Computed values

r²SCAN+rVV10 run on CdZnSb2 (P212121) finished: bulk modulus B0 = 52 GPa